Calculated properties

orthorhombic Cr2ScS4 (Imma) by r²SCAN -> calculated band gap E_g of the nonmetallic spin channel 1.68 eV
trigonal Mg2AgRb3Cl9 (P-3m1) by r2SCAN+rVV10 -> calculated band gap E_g of the nonmetallic spin channel 4.55 eV
cubic CeNa3Cs4F12 (Im-3m) by r²SCAN -> calculated band gap E_g of the nonmetallic spin channel 1.80 eV
trigonal RbPtP2O8 (P-3) by r²SCAN -> calculated band gap E_g of the nonmetallic spin channel 2.91 eV
cubic Mn4SrF12 (Im-3m) by r2SCAN+U -> calculated band gap E_g of the nonmetallic spin channel 6.97 eV
rhombohedral Fe4CuLa3Sr2O15 (R-3m) by r2SCAN+U -> calculated band gap E_g of the nonmetallic spin channel 1.95 eV
NaCa3(CO3)4 (R32) by r²SCAN -> calculated band gap E_g of the nonmetallic spin channel 5.82 eV
Be2MnI8 (C2/m) by r2SCAN+U+rVV10 -> calculated band gap E_g of the nonmetallic spin channel 2.80 eV
tetragonal CuTl2I2Cl2 (I4/mmm) by r2SCAN+rVV10 -> calculated band gap E_g of the nonmetallic spin channel 2.90 eV
Ag2AuF6 (P21/c) by r²SCAN -> calculated band gap E_g of the nonmetallic spin channel 1.50 eV
monoclinic Rh2Cm5O12 (C2/m) by r²SCAN -> calculated band gap E_g of the nonmetallic spin channel 2.50 eV
rhombohedral Co3MnSi4 (R3) by r²SCAN -> calculated band gap E_g of the nonmetallic spin channel 0.38 eV
rhombohedral PuNaTe2 (R-3m) by r2SCAN+rVV10 -> calculated band gap E_g of the nonmetallic spin channel 2.39 eV
cubic Pt3Sr2O9 (I23) by r²SCAN -> calculated band gap E_g of the nonmetallic spin channel 2.36 eV
trigonal Cd2RbF6 (P-31m) by r²SCAN -> calculated band gap E_g of the nonmetallic spin channel 5.55 eV
hexagonal Pt2MgBa3O9 (P6_3/mmc) by r²SCAN -> calculated band gap E_g of the nonmetallic spin channel 2.36 eV